According to HSE06, Au2CaS2 (I4_1/amd, tetragonal) has an electronic part of the relative permittivity (ε_el) of 6.53, a refractive index (RI) of 2.56, a double refraction of 0.039, an optical reflectivity at photon energies below E_g of 0.191 and an electronic polarizability α_e of 17.3 Å³ per formula unit.

At the HSE06 level, gallium(III) telluride (Imm2, orthorhombic) shows an electronic part of the relative permittivity (ε_el) of 8.96, a refractive index (RI) of 2.99, a double refraction of 0.021, an optical reflectivity at photon energies below E_g of 0.249 and an electronic polarizability α_e of 27.1 Å³ per formula unit.

At the HSE06 level, InGeWO6 (P4_2nm, tetragonal) shows an electronic part of the relative permittivity (ε_el) of 4.81, a refractive index (RI) of 2.19, a double refraction of 0.152, an optical reflectivity at photon energies below E_g of 0.140 and an electronic polarizability α_e of 13.3 Å³ per formula unit.

At the r²SCAN level, bismuth sulfate (C2/c, monoclinic) shows an electronic part of the relative permittivity (ε_el) of 3.21, an ionic permittivity of 16.2, a refractive index (RI) of 1.79, a double refraction of 0.075, an optical reflectivity at photon energies below E_g of 0.080 and an electronic polarizability α_e of 24.6 Å³ per formula unit.

At the r²SCAN level, IrSc3O6 (R-3, rhombohedral) shows an electronic part of the relative permittivity (ε_el) of 5.07, an ionic permittivity of 8.95, a refractive index (RI) of 2.25, a double refraction of 0.005, an optical reflectivity at photon energies below E_g of 0.148 and an electronic polarizability α_e of 16.1 Å³ per formula unit.

At the r²SCAN level, KNaSmNbO5 (P4/nmm) shows an electronic part of the relative permittivity (ε_el) of 3.37, an ionic permittivity of 9.73, a refractive index (RI) of 1.84, a double refraction of 0.057, an optical reflectivity at photon energies below E_g of 0.087 and an electronic polarizability α_e of 14.0 Å³ per formula unit.

According to HSE06, Ca3IrC3N3 (P6_3/m, hexagonal) has an electronic part of the relative permittivity (ε_el) of 5.24, a refractive index (RI) of 2.29, a double refraction of 0.260, an optical reflectivity at photon energies below E_g of 0.154 and an electronic polarizability α_e of 22.5 Å³ per formula unit.

At the HSE06 level, Sr4GeS5 (I4, tetragonal) shows an electronic part of the relative permittivity (ε_el) of 5.04, a refractive index (RI) of 2.25, a double refraction of 0.088, an optical reflectivity at photon energies below E_g of 0.147 and an electronic polarizability α_e of 36.0 Å³ per formula unit.

According to r2SCAN and r2SCAN+rVV10, SnBSe3 (P1) has an electronic part of the relative permittivity (ε_el) of 9.37, an ionic permittivity of 9.03, a refractive index (RI) of 3.06, a double refraction of 0.954, an optical reflectivity at photon energies below E_g of 0.258 and an electronic polarizability α_e of 21.7 Å³ per formula unit.

At the HSE06 level, wurtzite GeSi (P6_3mc, hexagonal) shows an electronic part of the relative permittivity (ε_el) of 12.0, a refractive index (RI) of 3.47, a double refraction of 0.134, an optical reflectivity at photon energies below E_g of 0.305 and an electronic polarizability α_e of 8.00 Å³ per formula unit.

According to HSE06, silver(II) triflate (P-1, triclinic) has an electronic part of the relative permittivity (ε_el) of 2.60, a refractive index (RI) of 1.61, a double refraction of 0.279, an optical reflectivity at photon energies below E_g of 0.055 and an electronic polarizability α_e of 18.5 Å³ per formula unit.

According to r2SCAN and r2SCAN+rVV10, HgCd2Te2Se (Cmc21) has an electronic part of the relative permittivity (ε_el) of 8.49, an ionic permittivity of 4.71, a refractive index (RI) of 2.91, a double refraction of 0.030, an optical reflectivity at photon energies below E_g of 0.239 and an electronic polarizability α_e of 33.3 Å³ per formula unit.

According to HSE06, tin(II) hydrogen phosphate (P2_1/c, monoclinic) has an electronic part of the relative permittivity (ε_el) of 3.28, a refractive index (RI) of 1.81, a double refraction of 0.059, an optical reflectivity at photon energies below E_g of 0.083 and an electronic polarizability α_e of 9.05 Å³ per formula unit.

At the HSE06 level, Hg3AsS4Br (P6_3mc, hexagonal) shows an electronic part of the relative permittivity (ε_el) of 6.10, a refractive index (RI) of 2.47, a double refraction of 0.490, an optical reflectivity at photon energies below E_g of 0.179 and an electronic polarizability α_e of 35.3 Å³ per formula unit.

According to r2SCAN+U and HSE06, CoCuBaF6 (C2, monoclinic) has an electronic part of the relative permittivity (ε_el) of 2.20, an ionic permittivity of 5.60, a refractive index (RI) of 1.48, a double refraction of 0.034, an optical reflectivity at photon energies below E_g of 0.038 and an electronic polarizability α_e of 9.57 Å³ per formula unit.

At the r2SCAN and r2SCAN+rVV10 level, Na3HoCl6 (P21/c) shows an electronic part of the relative permittivity (ε_el) of 2.70, a refractive index (RI) of 1.64, a double refraction of 0.010, an optical reflectivity at photon energies below E_g of 0.059, an electronic polarizability α_e of 20.8 Å³ per formula unit and an ω_LO,max of 301 cm-1.

According to HSE06, CdPb2O2Cl2 (C2/m, monoclinic) has an electronic part of the relative permittivity (ε_el) of 4.34, a refractive index (RI) of 2.08, a double refraction of 0.093, an optical reflectivity at photon energies below E_g of 0.123 and an electronic polarizability α_e of 18.8 Å³ per formula unit.

According to HSE06, MgMnTiP3O12 (Cc, monoclinic) has an electronic part of the relative permittivity (ε_el) of 3.20, a refractive index (RI) of 1.79, a double refraction of 0.039, an optical reflectivity at photon energies below E_g of 0.080 and an electronic polarizability α_e of 21.8 Å³ per formula unit.

At the HSE06 level, monazite-type strontium selenate shows an electronic part of the relative permittivity (ε_el) of 2.77, a refractive index (RI) of 1.66, a double refraction of 0.044, an optical reflectivity at photon energies below E_g of 0.062 and an electronic polarizability α_e of 7.74 Å³ per formula unit.

According to HSE06, tantalum pentoxide (Pmmn, orthorhombic) has an electronic part of the relative permittivity (ε_el) of 4.36, a refractive index (RI) of 2.09, a double refraction of 0.259, an optical reflectivity at photon energies below E_g of 0.124 and an electronic polarizability α_e of 12.2 Å³ per formula unit. In experiments on Ta2O5 (phase not stated), the electronic permittivity is 4.84 (from refractive index squared) and the refractive index is 2.24 (single crystal, at 514.5 nm).

According to r²SCAN, δ-yttrium sulfide has an electronic part of the relative permittivity (ε_el) of 5.95, an ionic permittivity of 9.17, a refractive index (RI) of 2.44, a double refraction of 0.015, an optical reflectivity at photon energies below E_g of 0.175 and an electronic polarizability α_e of 17.8 Å³ per formula unit. When it is measured, the refractive index is 2.61 (at 589 nm, only one index listed).

At the HSE06 level, BaGe6N8 (Imm2, orthorhombic) shows an electronic part of the relative permittivity (ε_el) of 4.87, a refractive index (RI) of 2.21, a double refraction of 0.055, an optical reflectivity at photon energies below E_g of 0.142 and an electronic polarizability α_e of 27.9 Å³ per formula unit.

According to r2SCAN+U and HSE06, Sn2CrBa3O9 (C2/m, monoclinic) has an electronic part of the relative permittivity (ε_el) of 4.79, an ionic permittivity of 23.9, a refractive index (RI) of 2.19, a double refraction of 0.099, an optical reflectivity at photon energies below E_g of 0.139 and an electronic polarizability α_e of 26.8 Å³ per formula unit.

According to HSE06, Ba2Fe2OSe2F2 (I4/mmm) has an electronic part of the relative permittivity (ε_el) of 4.70, a refractive index (RI) of 2.17, a double refraction of 0.230, an optical reflectivity at photon energies below E_g of 0.136 and an electronic polarizability α_e of 22.7 Å³ per formula unit.